- Ruddlesden-Popper Sr3Fe2O6, (1 0 0) slab: r²SCAN surface energy γ 0.96 J m⁻²
- double perovskite La2CoIrO6, (0 1 0) slab: r²SCAN surface energy γ 1.42 J m⁻²
- Ti2GeN (space group P6_3/mmc), (10-12) slab: r²SCAN surface energy γ 1.84 J m⁻²
- BaLa2Sc2O7 (space group I4/mmm), (1 0 1) slab: r²SCAN surface energy γ 1.01 J m⁻²
- K3GeTe3 (space group C2/c), (1 1 1) slab: r²SCAN+rVV10 surface energy γ 0.34 J m⁻²
- Bi23TcTe24Se24 (space group Cm), (100) surface: r²SCAN surface energy γ 0.23 J m⁻²
- CuInSeS (space group I2_12_12_1), (1 0 1) slab: r²SCAN surface energy γ 0.47 J m⁻²
- SiSe (space group Pnma), (0 1 1) slab: r²SCAN+D4 surface energy γ 0.17 J m⁻²
- RbHgAs (space group P6_3/mmc), (11-23) slab: r²SCAN+rVV10 (remark: perhaps lowered by a distortion) surface energy γ 0.42 J m⁻²
- Cu3MgFe2O8 (space group R-3m), (12-32) surface: r²SCAN+U+rVV10 surface energy γ 1.62 J m⁻²
- NaGeTe2 (space group P-1), (0 1 1) slab: r²SCAN+rVV10 surface energy γ 0.29 J m⁻²
- ThIr2O6 (space group P-31m), (0001) surface: r²SCAN surface energy γ 1.17 J m⁻²